| Compound | Symmetry | Case | Theory | Remark | Result | observed |
|---|---|---|---|---|---|---|
| Ba₂NiO₄ | I4/mmm | neutral nickel vacancy, supercell of 35 atoms | HSE06 hybrid DFT | - | DOS within ~0.4 eV of E_F 0.151 states/eV per atom; near-E_F spin polarization -77.87 %; total spin moment per cell 4 Bohr magnetons; maximum local spin moment 0.862 Bohr magnetons | - |
| Ta₃MoN₄ | P2/m | arsenic-for-nitrogen substitution (next to 1 Mo and 5 Ta), 1 in every 16 substituted | r2SCAN+SOC | - | DOS within ~0.4 eV of E_F 0.323 states/eV per atom | - |
| HfPdIn₂ | P4/mmm | gallium-for-indium substitution, 1 in every 16 substituted | HSE06 hybrid DFT | - | DOS within ~0.4 eV of E_F 0.322 states/eV per atom | - |
| RuPtNi2Al4 | P4/mmm | Au substituting for Ni (site 1 of 2), 1 in 8 | GGA-PBEsol | - | DOS within ~0.4 eV of E_F 0.391 states/eV per atom | - |
| BaAuAl₆ | P4/mmm | tin-for-aluminum substitution (5-fold site), 1 in every 24 substituted | r2SCAN meta-GGA | - | DOS within ~0.4 eV of E_F 0.246 states/eV per atom | - |
| magnetite (Fe3O4) | Fd-3m | - | WC | - | DOS within ~0.4 eV of E_F 0.893 states/eV per atom; near-E_F spin polarization -26.64 %; maximum local spin moment 3.544 Bohr magnetons | ordered moment = 4 μB (powder, for Fe, 298 K, A (tetrahedral) site, room temperature uncertain) |
| Ga₆PSb₅ | Pm | germanium-for-gallium substitution (site 2 of 6), 1 in every 12 substituted | HSE06 hybrid DFT | - | DOS within ~0.4 eV of E_F 0.063 states/eV per atom | - |
| VSbRh6 | P4/mmm | - | GGA-PBEsol | - | DOS within ~0.4 eV of E_F 0.736 states/eV per atom; excess enthalpy over a mechanical mixture of Pm3̄m VRh₃ and Pm3̄m SbRh₃ 1.788 meV per atom | - |
| Ta₂CrB₂ | P4/mbm | gallium-for-boron substitution, 1 in every 12 substituted | HISS | - | DOS within ~0.4 eV of E_F 0.161 states/eV per atom | - |
| Sc₂TiGa₉ | P4/mmm | aluminum-for-gallium substitution (site 4 of 4), 1 in every 18 substituted | HSE06 hybrid DFT | - | DOS within ~0.4 eV of E_F 0.328 states/eV per atom | - |
| TaPt4Se7Te3 | P3m1 | Br substituting for Se (site 5 of 7), 1 in 21 | BEEF-vdW | - | DOS within ~0.4 eV of E_F 0.408 states/eV per atom | - |
| CuGe | P6₃/mmc | neutral copper-on-germanium antisite defect, supercell of 32 atoms | HSEsol | - | DOS within ~0.4 eV of E_F 0.266 states/eV per atom | - |
| β-LiPb | Pm3̄m | - | GGA-PBEsol | - | DOS within ~0.4 eV of E_F 0.345 states/eV per atom | - |
| TaCuAl₆ | P4/mmm | manganese-for-copper substitution, 1 in every 4 substituted | SCAN+rVV10 | - | DOS within ~0.4 eV of E_F 0.457 states/eV per atom | - |
| Mg₃Y₂Cu | R3̄m | - | GGA-PBEsol | - | DOS within ~0.4 eV of E_F 0.957 states/eV per atom | - |
| Pt₄Cu | C2/m | iron-for-copper substitution, 1 in every 6 substituted | GGA-PBEsol | doubtful: the average over energy may be far from the value at the Fermi level itself, and can even change the other way | DOS within ~0.4 eV of E_F 1.107 states/eV per atom | - |
| NbMoAs4 | P2/m | - | DFT-LDA | - | DOS within ~0.4 eV of E_F 0.374 states/eV per atom | - |
| RhZnSb | F4̄3m | - | HISS | - | DOS within ~0.4 eV of E_F 0.416 states/eV per atom | - |
| V₄ZnGeC₂ | P6̄m2 | nitrogen-for-carbon substitution, 1 in every 8 substituted | mBEEF | - | DOS within ~0.4 eV of E_F 0.660 states/eV per atom | - |
| MgCd₂Y₃Cu₃ | Amm2 | - | OFR2 | - | DOS within ~0.4 eV of E_F 0.736 states/eV per atom; excess enthalpy over a mechanical mixture of P6̄2m MgYCu and P6̄2m CdYCu -5.900 meV per atom | - |
| Ta₃NbNi₄Pt₄ | Pmm2 | - | MS-PBEl | - | DOS within ~0.4 eV of E_F 0.639 states/eV per atom | - |
| MgAg₂AsS₄ | I4̄ | cadmium-for-silver substitution (site 2 of 2), 1 in every 8 substituted | r2SCAN+SOC | - | DOS within ~0.4 eV of E_F 0.219 states/eV per atom | - |
| Ti₄Si₃Ge | P2/m | arsenic-for-silicon substitution (site 1 of 3), 16.7% As doping | HSE06 hybrid DFT | - | DOS within ~0.4 eV of E_F 0.379 states/eV per atom | - |
| NbTeSe | Cm | - | rVV10 | - | DOS within ~0.4 eV of E_F 0.798 states/eV per atom; excess enthalpy over a mechanical mixture of R3m NbSe₂ and R3m NbTe₂ 7.139 meV per atom | - |